DFT results

We ran DFT-r2SCAN on CsRh8Be2Al4Te2 (P4/mmm) and found that its bulk modulus B is 83 GPa.
We ran DFT-r2SCAN on the (010) surface plane of AsBePSi (Cc, monoclinic) and found that its ionisation energy is 5.61 eV.
When O6RhTaV (P42nm, tetragonal) is calculated with r2SCAN+U, the net spin moment is 0.00 μB/atom.
We ran DFT-r2SCAN on AlO14Zn13 (P3, trigonal) and found that its bulk modulus B is 147 GPa.
When the Ag_i defect in MgSe3Sn (Fddd, orthorhombic) is calculated with r2SCAN+rVV10 (remark: in a cell of 20 atoms), the relaxation volume of one Ag interstitial is 8.6 Å³.
We ran DFT-r2SCAN on AlCoFe6 (P4/mmm, tetragonal) and found that its theoretical density is 7.37 g cm⁻³, its decomposition energy ΔEd (compound minus competing phases) is 23 meV atom⁻¹, its energy of cohesion is 4.68 eV/atom and its DOS(EF) is 0.39 per eV per atom.
When Al5Re3Sm4 (P21, monoclinic) is calculated with DFT-r2SCAN, the formation energy per atom is -0.38 eV/atom.
We ran DFT-r2SCAN on ScGa3O6 (Pna21) and found that its cell volume per atom is 10.8 Å3/atom.
When ZrPt8Be4 (I4/mmm) is calculated with DFT-r2SCAN, the net spin moment is 0.00 μB/atom.
We ran RPBE on the (0001) surface of RhTi3V4S14 (P3) and found that its DFT-RPBE CO adsorption energy is -1.22 eV.
When interstitial K in MgPtMoO6 (P-421m) is calculated with the study of a defect (r2SCAN, against HSE06's band edges, with one trapped carrier's self-interaction removed), the E_f(defect) at EF = (EV + EC)/2 for the most favorable chemical potentials is 5.86 eV.
When the (130) surface plane of Ge2Sc (Cmcm, orthorhombic) is calculated with DFT (LDA), the E_surf is 1.35 J/m².